First-principles data

Task: estimate the HISS result for tetragonal CeO$_{4}$Sn (P4/mmm) (-4.5% biaxial strain in the (001) plane).
Answer: min. optical phonon freq. at Γ (imag. as negative) -332.5 cm⁻¹

Task: estimate the GGA-PBEsol result for hexagonal Al$_{3}$NP$_{2}$ (P6$_{3}$mc) (at 7.5 GPa).
Answer: min. optical phonon freq. at Γ (imag. as negative) 44.79 cm⁻¹

Q: What does GGA-PBEsol give for Hf5Au (Cmmm)?
A: The min. optical phonon freq. at Γ (imag. as negative) is 62.89 cm⁻¹.

Task: estimate the MACE-MPA-0 (machine-learned potential) result for orthorhombic AsMgPSi (I2$_{1}$2$_{1}$2$_{1}$).
Answer: min. optical phonon freq. at Γ (imag. as negative) 100.6 cm⁻¹